Q: What does ωB97M-V/SMD//B3LYP-D4 give for TS1 for Sc-O cleavage of ScF₂(H₂O)-OSc(OH)₂(H₂O) (Sc₂O₃ cluster model) by HF + H₃O⁺ in aqueous solution (3 further explicit waters, etchant at 1 mol/L, its parts already together, a path on which the metal first binds the new group; at this point: Sc-F forms)?
A: The Wiberg bond index of the Sc–O bond to the leaving group is 0.51, the IAO partial charge of the central Sc is 1.51 e, the IAO-derived partial atomic charge on the O being displaced is -0.82 e and the Wiberg bond index of the forming Sc–F bond is 0.07.

Q: What does ωB97M-V/SMD//B3LYP-D4 give for transition state 2 of the Sc(OH)₂(H₂O)-OSc(OH)₂(H₂O) + HF₂⁻ reaction in aqueous solution (Sc–O scission, cluster model of Sc₂O₃) (3 further explicit waters, etchant at 1 mol/L, a path on which the metal first binds the new group; at this point: Sc-F forms)?
A: The Wiberg bond index of the Sc–O bond to the leaving group is 0.39, the IAO partial charge of the central Sc is 1.40 e, the IAO-derived partial atomic charge on the O being displaced is -0.86 e and the Wiberg bond index of the forming Sc–F bond is 0.07.

Task: estimate the ωB97M-V/SMD//B3LYP-D4 result for the 1st intermediate of aq. Sc-O cleavage by H₃PO₄ (Sc(OH)F(H₂O)-OSc(OH)₂(H₂O), cluster model for Sc₂O₃) (3 further explicit waters, etchant at 1 mol/L, a path on which the metal first binds the new group; at this point: with the bond whole and a new group other than water on the metal).
Answer: Wiberg bond index of the Sc–O bond to the leaving group 0.40, IAO partial charge of the central Sc 1.42 e and IAO-derived partial atomic charge on the O being displaced -0.85 e

Task: estimate the ωB97M-V/SMD//B3LYP-D4 result for the transition state in the aqueous cleavage of the Sc-O bond of Sc(OH)F(H2O)-OSc(OH)2(H2O) (a cluster model of Sc2O3) by water (3 further explicit waters, in pure water, hydrolysis; at this point: Sc-O breaks).
Answer: Wiberg bond index of the Sc–O bond to the leaving group 0.06, IAO partial charge of the central Sc 1.45 e and IAO-derived partial atomic charge on the O being displaced -0.88 e

Task: estimate the ωB97M-V/SMD//B3LYP-D4 result for the second transition state in the aqueous cleavage of the Sc-O bond of Sc(OH)2(H2O)-OSc(OH)2(H2O) (a cluster model of Sc2O3) by H2O2 (keeping its O-O bond) (3 further explicit waters, etchant at 1 mol/L, a path on which the metal first binds the new group; at this point: H transfer).
Answer: Wiberg bond index of the Sc–O bond to the leaving group 0.41, IAO partial charge of the central Sc 1.34 e and IAO-derived partial atomic charge on the O being displaced -0.85 e

Task: estimate the ωB97M-V/SMD//B3LYP-D4 result for the first transition state in the aqueous cleavage of the Sc-O bond of ScF2(H2O)-OSc(OH)2(H2O) (a cluster model of Sc2O3) by HF (3 further explicit waters, etchant at 1 mol/L, a path on which the metal first binds the new group; at this point: Sc-F forms).
Answer: Wiberg bond index of the Sc–O bond to the leaving group 0.49, IAO partial charge of the central Sc 1.50 e, IAO-derived partial atomic charge on the O being displaced -0.84 e and Wiberg bond index of the forming Sc–F bond 0.08

Q: What does ωB97M-V/SMD//B3LYP-D4 give for the transition state in the aqueous cleavage of the Sc-O bond of ScF2(H2O)-OSc(OH)2(H2O) (a cluster model of Sc2O3) by OH⁻ (3 further explicit waters, etchant at 1 mol/L, hydrolysis; at this point: Sc-O breaks)?
A: The Wiberg bond index of the Sc–O bond to the leaving group is 0.06, the IAO partial charge of the central Sc is 1.46 e and the IAO-derived partial atomic charge on the O being displaced is -0.89 e.

Task: estimate the ωB97M-V/SMD//B3LYP-D4 result for the transition state in the aqueous cleavage of the Sc-O bond of ScF2(H2O)-OSc(OH)2(H2O) (a cluster model of Sc2O3) by acid hydrolysis with H3O⁺ (3 further explicit waters, etchant at 1 mol/L, hydrolysis; at this point: Sc-O breaks).
Answer: Wiberg bond index of the Sc–O bond to the leaving group 0.07, IAO partial charge of the central Sc 1.50 e and IAO-derived partial atomic charge on the O being displaced -0.86 e

Task: estimate the ωB97M-V/SMD//B3LYP-D4 result for the TS1 structure for attack of HF on Sc(OH)F(H₂O)-OSc(OH)₂(H₂O) (a molecular model of Sc₂O₃) leading to Sc–O cleavage in water (3 further explicit waters, etchant at 1 mol/L, a path on which the metal first binds the new group; at this point: Sc-F forms).
Answer: Wiberg bond index of the Sc–O bond to the leaving group 0.48, IAO partial charge of the central Sc 1.46 e, IAO-derived partial atomic charge on the O being displaced -0.82 e and Wiberg bond index of the forming Sc–F bond 0.12